Heusler InPd2Dy by r2SCAN => C11 153 GPa, C12 98.1 GPa, C44 41.4 GPa
cubic Mg23Ce6Si (Fm-3m) by r2SCAN (remark: metallic, and in good metals electrons carry most of the heat) => bulk modulus divided by modulus of rigidity 1.65, longitudinal speed of sound 4.79 km s⁻¹, transverse elastic wave velocity v_t 2.78 km s⁻¹, mean sound speed 3.08 km s⁻¹, Debye temperature 310 K, minimum lattice thermal conductivity 0.66 W/mK
rhombohedral GdNa3Br3Cl3 (R3) by HSE06 => calculated E_g^dir 5.70 eV
AgNbO3 (Pbcm) by r2SCAN => m_h* along c 5.0 m_e, m_h* along b 8.2 m_e, m_h* (∥ a) 9.3 m_e
RhSbTe (P213) by r2SCAN shifted to the HSE06 gap => zero-frequency electronic refractive index 4.62, electronic part of the relative permittivity (ε_el) 21.4, refractive index n (λ = 589 nm) 5.33, photon energy hν at the 1 per micron onset of direct absorption 1.00 eV, calculated excess of the optical onset over the energy gap 0.25 eV, photon energy hν at the 10 per micron onset of direct absorption 1.36 eV
orthorhombic CrNi2Se4 (Imma) by r2SCAN => rigidity modulus 32.6 GPa, modulus of elasticity 85.3 GPa, Poisson's ratio σ 0.31, D_calc 6.15 g cm⁻³, bulk modulus B 73.4 GPa, Ranganathan–Ostoja-Starzewski anisotropy index 0.07
Ti4NiGaN2 (P-6m2) by r2SCAN => NN Ti–N separation 2.07 Å, NN Ti–Ni separation 2.59 Å, NN Ti–Ga separation 2.77 Å
VMoRhPt (Pmmm) by r2SCAN => C44 183 GPa, C55 178 GPa, C66 239 GPa
tetragonal W2Ta (I4/mmm) by r2SCAN => colour parameter L* 78, CIELAB a* (+ red, − green) 2, b* (CIELAB color) 2, chroma C* 3
orthorhombic AlPdMg (Pnma) by r2SCAN => average QTAIM atomic volume of Mg 6.1 Å3, average QTAIM atomic volume of Pd 32.9 Å3, average QTAIM atomic volume of Al 10.9 Å3
Cs2MnTe3 (Cmcm) by r2SCAN+rVV10 => modulus of the Mn atomic spin moment with SO coupling 4.04 μ_B
tetragonal AlInZn2La (I-4m2) by r2SCAN => EFG V_zz (La) 6.13 ×10²¹ V/m², asymmetry parameter of the electric field gradient at La 0.00, La quadrupolar coupling magnitude 30.5 MHz, position of the highest-frequency peak in the lanthanum NQR spectrum 6.54 MHz, EFG V_zz (Zn) -1.07 ×10²¹ V/m², asymmetry parameter of the electric field gradient at Zn 0.50
hexagonal AlTaTi2C2 (P63/mmc) by r2SCAN => NN Ti–C separation 2.09 Å, NN Ta–C separation 2.23 Å, NN Ti–Al separation 2.87 Å
Y2C electride (R-3m) by r2SCAN+rVV10 => density of electronic states at ε_F 0.41 per eV per atom
cubic BiInRh (F-43m) by r2SCAN => NN Rh–Bi separation 2.81 Å, NN Rh–In separation 2.81 Å
Ag2CdSiO4 (I-4) by r2SCAN => first-order pressure coefficient of the electronic gap 1.9 meV/GPa, calculated slope of E_g versus the natural logarithm of volume -0.18 eV, calculated volume deformation potential of the minimum direct band gap -1.04 eV, bulk modulus B 99.2 GPa
V2CoRh3 (Cmmm) by r2SCAN => interband ε_2 at 0.5 eV 76, interband ε_2 at 0.75 eV 50, interband ε_2 at 1 eV 53, interband ε_2 at 1.25 eV 58, interband ε_2 at 1.5 eV 54, interband ε_2 at 2 eV 44
rhombohedral Al6CuPdBa2 (R-3m) by r2SCAN => average QTAIM atomic volume of Ba 28.4 Å3, average QTAIM atomic volume of Pd 37.4 Å3, average QTAIM atomic volume of Cu 25.1 Å3, average QTAIM atomic volume of Al 18.1 Å3
C6H4N4O2Zn (P212121) by r2SCAN+rVV10 shifted to the HSE06 gap => zero-frequency electronic refractive index 1.79, electronic part of the relative permittivity (ε_el) 3.20, refractive index n (λ = 589 nm) 1.83, optical anisotropy Δn in the long-wavelength limit 0.391, birefringence (λ = 589 nm) 0.432, Abbe number 25
CsGdMo2O8 (P2/c) by r2SCAN => bulk modulus divided by modulus of rigidity 2.54, longitudinal speed of sound 3.35 km s⁻¹, transverse elastic wave velocity v_t 1.70 km s⁻¹, mean sound speed 1.91 km s⁻¹, Debye temperature 223 K, minimum lattice thermal conductivity 0.58 W/mK
Cu5Ag4 (I4/mmm) by r2SCAN => absorption cross section per particle volume (C_abs/V) for a small sphere immersed in water, 400 to 700 nm 30 μm²/μm³, absorption cross section per particle volume (C_abs/V) for a small sphere immersed in water, 700 to 1350 nm 1.0 μm²/μm³
FrIrF6 (C2/m) by r2SCAN shifted to the HSE06 gap => refractive index at 589 nm for light polarized at 34° to a 1.15, refractive index at 589 nm at 44° to the c axis 1.49, real part of the refractive index at 589 nm with the electric field 33° off the b axis 1.53
tetragonal Pd5MnP (P4/mmm) by r2SCAN => interband ε_2 at 3 eV 13, interband ε_2 at 5 eV 5.8
triclinic Ti3Ba3O8 (P-1) by HSE06 => calculated E_g^dir 0.97 eV
monoclinic AgCu2O10S2 (C2/m) by r2SCAN => ⟨q_Bader⟩(Ag) 0.87 e, ⟨q_Bader⟩(Cu) 1.42 e, ⟨q_Bader⟩(S) 4.03 e, ⟨q_Bader⟩(O) -1.18 e
C10H14N2O6S2 (P21/c) by r2SCAN+rVV10 => C 2p PDOS per atom integrated over occupied states 2.9, occupied C 2p band centre relative to the VBM -4.72 eV, H 1s PDOS per atom integrated over occupied states 0.6, occupied H 1s band centre relative to the VBM -6.86 eV, O 2p PDOS per atom integrated over occupied states 4.9, occupied O 2p band centre relative to the VBM -3.35 eV
C18H18N2O2 (P-1) by r2SCAN+rVV10 => atomic volume 9.0 A^3/atom
orthorhombic CuErPbSe3 (Pnma) by r2SCAN => electron band mass 0.59 m_e
Ir4Al (I4/m) by r2SCAN => plasma energy 3.97 eV, RMS Fermi velocity 3.17 ×10⁵ m/s, ρ_0 × λ 10.9 ×10⁻¹⁶ Ω m², minimum plasma energy ħω_p 3.66 eV, largest principal value of ω_p 4.54 eV, best-axis ρλ 8.79 ×10⁻¹⁶ Ω m²
cubic AlIrNiMg (F-43m) by r2SCAN => rigidity modulus 72.4 GPa, modulus of elasticity 188 GPa, Poisson's ratio σ 0.30, D_calc 9.41 g cm⁻³, bulk modulus B 156 GPa, Ranganathan–Ostoja-Starzewski anisotropy index 1.6
triclinic PdAs2F12 (P-1) by r2SCAN+rVV10 => F 2p PDOS per atom integrated over occupied states 5.5, occupied F 2p band centre relative to the VBM -3.07 eV
hexagonal NiMoP2 (P63/mmc) by r2SCAN => colour parameter L* 75, CIELAB a* (+ red, − green) 2, b* (CIELAB color) -2, chroma C* 3